Calculated properties

Formula  System  Theory  Remark  Monolayer thickness (from the uncoated surface's top atom to the molecules', not counting H) [Å]
hydroxyl-terminated α-Al2O3(0001) (bridging OH, 15.3 nm⁻²)  ordered monolayer of the aminosilane C10H16F9NSi (O-H* + R-SiMe2(NMe2) → O-SiMe2R* + HNMe2, R = 1H,1H,2H,2H-perfluorohexyl), Γ = 3.41 molecules nm⁻², 2/cell  rev-vdW-DF2  this kind of calculation missed its lab check  10.4
clean (100) facet of ZrN  ordered monolayer of the amine C6H7N (R-NH2 → RNH2*, R = phenyl), Γ = 4.77 molecules nm⁻², 2/cell  rev-vdW-DF2  this kind of calculation missed its lab check  6.0
clean (110) facet of NiAl  ordered monolayer of the alkyne C14H26 (R-C≡CH → RCC* + ½ H2, R = dodecyl), Γ = 3.46 molecules nm⁻², 2/cell  rev-vdW-DF2  this kind of calculation missed its lab check  11.0
fully OH-capped 4H-SiC(0001) surface, one OH per topmost Si  ordered monolayer of the aminosilane C10H16F9NSi (O-H* + R-SiMe2(NMe2) → O-SiMe2R* + HNMe2, R = 1H,1H,2H,2H-perfluorohexyl), Γ = 2.44 molecules nm⁻², 1/cell  rev-vdW-DF2  this kind of calculation missed its lab check; on the hexagonally stacked one of this polytype's two terraces  8.7
fully H-terminated diamond (111), i.e. one H atop each top-layer C  ordered monolayer of the alkene C14H28 (C-H* + R-CH=CH2 → C-CH2CH2R*, R = dodecyl), Γ = 4.56 molecules nm⁻², 1/cell  rev-vdW-DF2  this kind of calculation missed its lab check  14.9
clean (110) facet of RuO2  ordered monolayer of the sulfonic acid C8H18O3S (R-SO3H → RSO3* + H*, R = octyl, H* on a surface anion), Γ = 2.55 molecules nm⁻², 1/cell  rev-vdW-DF2  this kind of calculation missed its lab check; r2SCAN+rVV10's magnetism here may be an artefact; without spin, though the layer may be magnetic  6.4
uncoated wurtzite-phase ZnO (10-10)  ordered monolayer of the amine C6H7N (R-NH2 → RNH2*, R = phenyl), Γ = 2.39 molecules nm⁻², 2/cell  rev-vdW-DF2  this kind of calculation missed its lab check  3.8
pristine Co(0001)  ordered monolayer of the phosphonic acid C12H24F3O3P (R-PO(OH)2 → RPO3H* + ½ H2, R = 12,12,12-trifluorododecyl), Γ = 4.76 molecules nm⁻², 1/cell  rev-vdW-DF2  this kind of calculation missed its lab check  16.9